First-principles data

r²SCAN+rVV10 run on SrSb (P-62m) finished: reflectance (λ = 450 nm) = 42 %, reflectance (λ = 550 nm) = 40 %, reflectance (λ = 633 nm) = 40 %, reflectance (λ = 650 nm) = 39 %
r²SCAN+rVV10 run on La2GaBi4 (P-4m2) finished: reflectance (λ = 450 nm) = 51 %, reflectance (λ = 550 nm) = 52 %, reflectance (λ = 633 nm) = 55 %, reflectance (λ = 650 nm) = 55 %
DFT (r2SCAN) run on AuCoPd6 (P4/mmm) finished: reflectance (λ = 450 nm) = 63 %, reflectance (λ = 550 nm) = 67 %, reflectance (λ = 633 nm) = 70 %, reflectance (λ = 650 nm) = 70 %
DFT (r2SCAN) run on BaGe2RhRu (I-4m2) finished: reflectance (λ = 450 nm) = 40 %, reflectance (λ = 550 nm) = 44 %, reflectance (λ = 633 nm) = 43 %, reflectance (λ = 650 nm) = 43 %
DFT (r2SCAN) run on Al2HfNi9 (P4/mmm) finished: reflectance (λ = 450 nm) = 56 %, reflectance (λ = 550 nm) = 65 %, reflectance (λ = 633 nm) = 66 %, reflectance (λ = 650 nm) = 67 %
DFT (r2SCAN) run on Pd9SbSc2 (P4/mmm) finished: reflectance (λ = 450 nm) = 65 %, reflectance (λ = 550 nm) = 57 %, reflectance (λ = 633 nm) = 55 %, reflectance (λ = 650 nm) = 55 %
DFT (r2SCAN) run on Ca2Rh3CuGe4 (P-4m2) finished: reflectance (λ = 450 nm) = 44 %, reflectance (λ = 550 nm) = 55 %, reflectance (λ = 633 nm) = 70 %, reflectance (λ = 650 nm) = 72 %
DFT (r2SCAN) run on Ag3Au2Y2 (Cmmm) finished: reflectance (λ = 450 nm) = 52 %, reflectance (λ = 550 nm) = 58 %, reflectance (λ = 633 nm) = 58 %, reflectance (λ = 650 nm) = 58 %
DFT (r2SCAN) run on Ga3Sc4Zn (R-3m) finished: reflectance (λ = 450 nm) = 53 %, reflectance (λ = 550 nm) = 57 %, reflectance (λ = 633 nm) = 58 %, reflectance (λ = 650 nm) = 58 %
DFT (r2SCAN) run on BaNiRhAs2 (I-4m2) finished: reflectance (λ = 450 nm) = 35 %, reflectance (λ = 550 nm) = 33 %, reflectance (λ = 633 nm) = 38 %, reflectance (λ = 650 nm) = 40 %
r²SCAN+rVV10 run on CaCuSb2Sr (Cmc2_1) finished: reflectance (λ = 450 nm) = 35 %, reflectance (λ = 550 nm) = 29 %, reflectance (λ = 633 nm) = 22 %, reflectance (λ = 650 nm) = 22 %
DFT (r2SCAN) run on Mg3Pd2Sc3 (P-62m) finished: reflectance (λ = 450 nm) = 51 %, reflectance (λ = 550 nm) = 61 %, reflectance (λ = 633 nm) = 66 %, reflectance (λ = 650 nm) = 66 %
DFT (r2SCAN) run on InYb2 (Pnma) finished: reflectance (λ = 450 nm) = 57 %, reflectance (λ = 550 nm) = 57 %, reflectance (λ = 633 nm) = 58 %, reflectance (λ = 650 nm) = 57 %
DFT (r2SCAN) run on Ni6PZn (R-3m) finished: reflectance (λ = 450 nm) = 52 %, reflectance (λ = 550 nm) = 54 %, reflectance (λ = 633 nm) = 54 %, reflectance (λ = 650 nm) = 54 %
DFT (r2SCAN) run on Ag6AuPd2 (P4_2/mnm) finished: reflectance (λ = 450 nm) = 52 %, reflectance (λ = 550 nm) = 57 %, reflectance (λ = 633 nm) = 62 %, reflectance (λ = 650 nm) = 63 %
DFT (r2SCAN) run on Ru2ScTi (Fm-3m) finished: reflectance (λ = 450 nm) = 52 %, reflectance (λ = 550 nm) = 52 %, reflectance (λ = 633 nm) = 55 %, reflectance (λ = 650 nm) = 55 %
DFT (r2SCAN) run on Al6Au2Pd (Immm) finished: reflectance (λ = 450 nm) = 22 %, reflectance (λ = 550 nm) = 68 %, reflectance (λ = 633 nm) = 88 %, reflectance (λ = 650 nm) = 89 %
DFT (r2SCAN) run on Ag4LaSn4Y2 (Immm) finished: reflectance (λ = 450 nm) = 52 %, reflectance (λ = 550 nm) = 49 %, reflectance (λ = 633 nm) = 49 %, reflectance (λ = 650 nm) = 48 %
DFT (r2SCAN) run on FePd6Rh (P4/mmm) finished: reflectance (λ = 450 nm) = 68 %, reflectance (λ = 550 nm) = 70 %, reflectance (λ = 633 nm) = 70 %, reflectance (λ = 650 nm) = 70 %
DFT (r2SCAN) run on Pt3Ge2 (Pnma) finished: reflectance (λ = 450 nm) = 51 %, reflectance (λ = 550 nm) = 53 %, reflectance (λ = 633 nm) = 55 %, reflectance (λ = 650 nm) = 56 %
DFT (r2SCAN) run on Cs5Hg19 (I4/m) finished: reflectance (λ = 450 nm) = 43 %, reflectance (λ = 550 nm) = 39 %, reflectance (λ = 633 nm) = 37 %, reflectance (λ = 650 nm) = 38 %
DFT (r2SCAN) run on As2Pd2Sr (I4/mmm) finished: reflectance (λ = 450 nm) = 40 %, reflectance (λ = 550 nm) = 43 %, reflectance (λ = 633 nm) = 51 %, reflectance (λ = 650 nm) = 54 %
DFT (r2SCAN) run on Au2Mg3Rh (P4/mmm) finished: reflectance (λ = 450 nm) = 65 %, reflectance (λ = 550 nm) = 72 %, reflectance (λ = 633 nm) = 79 %, reflectance (λ = 650 nm) = 80 %
DFT (r2SCAN) run on NbW2Ir3 (P4/mmm) finished: reflectance (λ = 450 nm) = 58 %, reflectance (λ = 550 nm) = 58 %, reflectance (λ = 633 nm) = 56 %, reflectance (λ = 650 nm) = 55 %
DFT (r2SCAN) run on Al2BaGa2 (I4/mmm) finished: reflectance (λ = 450 nm) = 58 %, reflectance (λ = 550 nm) = 60 %, reflectance (λ = 633 nm) = 59 %, reflectance (λ = 650 nm) = 59 %
DFT (r2SCAN) run on As2CaIr2 (P4/nmm) finished: reflectance (λ = 450 nm) = 40 %, reflectance (λ = 550 nm) = 51 %, reflectance (λ = 633 nm) = 54 %, reflectance (λ = 650 nm) = 54 %
DFT (r2SCAN) run on Sc2Rh3Ir3 (Pmmm) finished: reflectance (λ = 450 nm) = 50 %, reflectance (λ = 550 nm) = 74 %, reflectance (λ = 633 nm) = 75 %, reflectance (λ = 650 nm) = 75 %
DFT (r2SCAN) run on In4Ga2Bi (Cmmm) finished: reflectance (λ = 450 nm) = 84 %, reflectance (λ = 550 nm) = 82 %, reflectance (λ = 633 nm) = 80 %, reflectance (λ = 650 nm) = 80 %
DFT (r2SCAN) run on Ca3Sn4 (Immm) finished: reflectance (λ = 450 nm) = 47 %, reflectance (λ = 550 nm) = 43 %, reflectance (λ = 633 nm) = 41 %, reflectance (λ = 650 nm) = 40 %
DFT (r2SCAN) run on CGaSm3 (Pm-3m) finished: reflectance (λ = 450 nm) = 55 %, reflectance (λ = 550 nm) = 48 %, reflectance (λ = 633 nm) = 50 %, reflectance (λ = 650 nm) = 50 %
DFT (r2SCAN) run on Si3Zr5 (I4/mcm) finished: reflectance (λ = 450 nm) = 45 %, reflectance (λ = 550 nm) = 48 %, reflectance (λ = 633 nm) = 49 %, reflectance (λ = 650 nm) = 49 %
DFT (r2SCAN) run on H2LaPtSn (P6_3/mmc) finished: reflectance (λ = 450 nm) = 39 %, reflectance (λ = 550 nm) = 44 %, reflectance (λ = 633 nm) = 35 %, reflectance (λ = 650 nm) = 35 %